| Formula | Space group | Theory | Result |
|---|---|---|---|
| orthorhombic CuTi3O(010) slab | Cmcm | r2SCAN | workfunction 3.80 eV |
| SrPdP | P63/mmc | r2SCAN | crystal density 5.66 g/cm3; formation energy ΔEcp relative to the most competing phases -51 meV/atom; cohesion energy 4.21 eV/atom; DOS(EF) 0.46 per eV per atom |
| cubic rubidium hexafluoronickelate(IV) | Fm-3m | r2SCAN | r2SCAN phonon thermal conductivity in the a direction at room temperature from Boltzmann transport theory 1.40 W/m·K; κL along b at room temperature (r2SCAN, phonon BTE) 1.40 W/m·K; κL,c(300 K) from DFT (r2SCAN) + phonon BTE 1.40 W/m·K; phonon mean free path at 50% cumulative lattice thermal conductivity at room temperature (BTE, r2SCAN) 8.3 nm; directionally averaged lattice thermal conductivity κl at room temperature for a monoisotopic composition (Peierls–Boltzmann equation, r2SCAN) 1.40 W/m·K; proportion of heat-carrying phonon scattering due to four-phonon interactions in an r2SCAN BTE calculation at room temperature 28.8 % |
| triclinic CuGe12Si16P3 | P1 | r2SCAN | magnetization M 0.00 Bohr magnetons per atom |
| trigonal CrAg2O2 | P-3m1 | r2SCAN+U | average volume per atom 13.1 Å³/atom |
| Bi3Mo2SbO12 | P1 | r2SCAN, without spin-orbit coupling, averaged at 300 K, over all directions | mean hole effective mass mh* 3.96 m_e |
| orthorhombic Nb4SiC2 | Cmcm | r2SCAN with the coupling to phonons | electronic heat capacity coefficient calculated with r2SCAN, after any correction for spin-orbit interaction 8.33 mJ/(mol K²) |
| cubic Pd3AgS4 | Pm-3n | r2SCAN+rVV10 | average volume per atom 17.8 Å³/atom |